Calculated properties

the study of doping limits (r2SCAN+rVV10, against HSE06's band edges) gives Ge2TeSe (P2/m) a n-type doping limit below the conduction-band bottom of 0.12 eV and a p-type doping limit above the valence-band top of -1.25 eV.
the study of doping limits (r2SCAN+rVV10, against HSE06's band edges) gives Ge2S3 (Pnma) a n-type doping limit below the conduction-band bottom of -0.26 eV.
the study of doping limits (r2SCAN, against HSE06's band edges) predicts that Cu6SnSi2S9 (Cc) has a n-type doping limit below the conduction-band bottom of 0.47 eV.
the study of doping limits (r2SCAN+rVV10, against HSE06's band edges) gives Na2Al2Si2Te2Se5S (P-1) a n-type doping limit below the conduction-band bottom of 1.14 eV.
the study of doping limits (r2SCAN+rVV10, against HSE06's band edges) predicts that HgMo2Te4 (P-3m1) has a n-type doping limit below the conduction-band bottom of -0.92 eV.
the study of doping limits (r2SCAN+rVV10, against HSE06's band edges) predicts that CsK7Si8 (P23) has a n-type doping limit below the conduction-band bottom of 0.04 eV.
the study of doping limits (r2SCAN, against HSE06's band edges) gives In2SnO5 (Pnma) a n-type doping limit below the conduction-band bottom of -1.07 eV and a p-type doping limit above the valence-band top of 2.17 eV.
the study of doping limits (r2SCAN, against HSE06's band edges) predicts that Bi2Ge2O7 (Fd-3m) has a n-type doping limit below the conduction-band bottom of 1.62 eV.
the study of doping limits (r2SCAN, against HSE06's band edges) gives In5As4P (Cm) a n-type doping limit below the conduction-band bottom of -1.24 eV and a p-type doping limit above the valence-band top of -0.51 eV.
the study of doping limits (r2SCAN+rVV10, against HSE06's band edges) gives GeSi4Br2 (P-3m1) a n-type doping limit below the conduction-band bottom of -0.43 eV.
the study of doping limits (r2SCAN, against HSE06's band edges) gives λ-Ta2O5 (Pbam) a n-type doping limit below the conduction-band bottom of -0.15 eV.
the study of doping limits (r2SCAN+rVV10, against HSE06's band edges) gives β-GeS2 (P21/c) a n-type doping limit below the conduction-band bottom of 0.01 eV, a p-type doping limit above the valence-band top of 0.22 eV and a higher doping limit of 0.22 eV.
the study of doping limits (r2SCAN, against HSE06's band edges) gives NaAg2Mg2Ga3S8 (Pc) a n-type doping limit below the conduction-band bottom of 0.91 eV, a p-type doping limit above the valence-band top of 0.71 eV and a lower doping limit of 0.71 eV.
the study of doping limits (r2SCAN+rVV10, against HSE06's band edges) gives K2TiS3 (C2/c) a n-type doping limit below the conduction-band bottom of -0.38 eV.
the study of doping limits (r2SCAN, against HSE06's band edges) gives BaCa4Cu2N4 (P4/ncc) a n-type doping limit below the conduction-band bottom of -0.64 eV and a p-type doping limit above the valence-band top of 0.08 eV.
the study of doping limits (r2SCAN+rVV10, against HSE06's band edges) gives Ba2SiTe4 (P21/m) a n-type doping limit below the conduction-band bottom of 0.61 eV.
the study of doping limits (r2SCAN+rVV10, against HSE06's band edges) gives MgHg2Cd2Te5 (I-4m2) a n-type doping limit below the conduction-band bottom of -0.11 eV and a p-type doping limit above the valence-band top of -0.05 eV.
the study of doping limits (r2SCAN+rVV10, against HSE06's band edges) gives Sb2Te3 (Pnma) a n-type doping limit below the conduction-band bottom of 0.29 eV.
the study of doping limits (r2SCAN, against HSE06's band edges) predicts that MgSi2B12 (Cm) has a n-type doping limit below the conduction-band bottom of 0.91 eV, a p-type doping limit above the valence-band top of 0.35 eV and a lower doping limit of 0.35 eV.
the study of doping limits (r2SCAN+rVV10, against HSE06's band edges) predicts that DyY3S6 (P21/m) has a n-type doping limit below the conduction-band bottom of -1.05 eV and a p-type doping limit above the valence-band top of 0.01 eV.
the study of doping limits (r2SCAN+rVV10, against HSE06's band edges) gives P2Se3 (P21/c) a n-type doping limit below the conduction-band bottom of 0.34 eV.
the study of doping limits (r2SCAN+rVV10, against HSE06's band edges) gives In4SeS4 (Cm) a n-type doping limit below the conduction-band bottom of -0.60 eV.
the study of doping limits (r2SCAN+rVV10, against HSE06's band edges) predicts that MoTeSe (Pnnm) has a n-type doping limit below the conduction-band bottom of -1.01 eV.
the study of doping limits (r2SCAN+rVV10, against HSE06's band edges) gives Ag2CdGeTe3Se (Cm) a n-type doping limit below the conduction-band bottom of 0.23 eV, a p-type doping limit above the valence-band top of 0.07 eV and a lower doping limit of 0.07 eV.
the study of doping limits (r2SCAN+rVV10, against HSE06's band edges) predicts that TlGaI4 (P21/c) has a n-type doping limit below the conduction-band bottom of 1.26 eV.
the study of doping limits (r2SCAN, against HSE06's band edges) gives AgZn6AlTe2S6 (Pmn21) a n-type doping limit below the conduction-band bottom of 1.12 eV, a p-type doping limit above the valence-band top of 0.73 eV and a lower doping limit of 0.73 eV.
the study of doping limits (r2SCAN+rVV10, against HSE06's band edges) predicts that In4SbAs3 (P21/m) has a n-type doping limit below the conduction-band bottom of -0.69 eV.
the study of doping limits (r2SCAN+rVV10, against HSE06's band edges) gives CaSnTe2 (P4/nmm) a n-type doping limit below the conduction-band bottom of 0.53 eV and a p-type doping limit above the valence-band top of -0.54 eV.
the study of doping limits (r2SCAN, against HSE06's band edges) gives Ge2Si (Cmcm) a n-type doping limit below the conduction-band bottom of -0.73 eV and a p-type doping limit above the valence-band top of -1.64 eV.
the study of doping limits (r2SCAN, against HSE06's band edges) gives Sn7Ge3O20 (P2/c) a n-type doping limit below the conduction-band bottom of -2.00 eV and a p-type doping limit above the valence-band top of 1.25 eV.
the study of doping limits (r2SCAN+rVV10, against HSE06's band edges) predicts that As2Te3 (P21/c) has a n-type doping limit below the conduction-band bottom of 0.11 eV.
the study of doping limits (r2SCAN, against HSE06's band edges) gives CuZnGaSe3 (Cm) a n-type doping limit below the conduction-band bottom of 0.32 eV and a p-type doping limit above the valence-band top of -0.07 eV.